DFT results

Formula & Space group & System & Functional & Remark & Result \\
\hline
defect chalcopyrite ZnGa$_{2}$S$_{4}$ & - & chromium at the zinc position (Cr$_{Zn}$), growth conditions most conducive to defect formation & r2SCAN with HSE06 band edges & - & formation energy with Fermi level in mid gap 0.96 eV \\
Lu$_{3}$ScO$_{6}$ & R$\bar{3}$ & self-trapped electron polaron & r2SCAN & - & trapping energy 0.33 eV; level below conduction band 1.55 eV; distortion energy 1.22 eV \\
(110) Y$_{12}$Ni$_{6}$Sn surface & Im$\bar{3}$ & a half-occupied layer of Sn termination above YNi & r2SCAN & - & outer atoms move out from slab middle (Sn) -0.36 Å \\
Ca2ZnN2 & I4/mmm & Li on Zn's site, in the growth that favours it most & r2SCAN with HSE06 band edges & - & formation energy with Fermi level at valence band top (charge 0) 1.67 eV; formation energy with Fermi level at valence band top (charge -1) 1.74 eV \\
(110) PrMn$_{4}$Al$_{8}$ surface & I4/mmm & a half-occupied layer of PrMn$_{2}$ termination above 2 Al & r2SCAN & - & surface energy 1.70 J/m² \\
(110) ordered Hg$_{0.25}$Zn$_{0.75}$Te surface & Pmn2$_{1}$ & ZnTe termination above Te & r2SCAN+rVV10 & - & tensile surface stress averaged over directions 0.3 N/m \\
Sc$_{5}$Ge$_{0.75}$Ga$_{2.25}$ & P6$_{3}$/mcm & disordered solid solution & r2SCAN & - & volume 20.7 Å³ per atom \\
cerium gallate & Pnma & - & r2SCAN+U & - & volume 11.7 Å³ per atom \\
(110) ferroelectric KH$_{2}$PO$_{4}$ surface & - & H termination above HO$_{2}$ & r2SCAN & - & surface energy 0.29 J/m² \\
(104) Ir$_{4}$Ge$_{5}$ surface & P$\bar{4}$c2 & Ge termination above Ge and Ge, from the bulk band edges & r2SCAN & - & ionization potential 4.69 eV \\
β-Ga2O3 & C2/m & Li on Ga's site next to S on O's site & HSE06 & Li_Ga–S_O(+6) may not be converged; S_O(+4) may not be converged; the host may rearrange around S_O(+4) & binding energy (positive if they attract) (Fermi level at the host's own trapped hole's level) 6.09 eV \\
SrSbS2F & P-1 & Sr on Sb's site, site 2i at 0.27 0.6 0.63, in the growth that favours it most & r2SCAN+rVV10 with HSE06 band edges & - & formation energy with Fermi level in mid gap 0.68 eV \\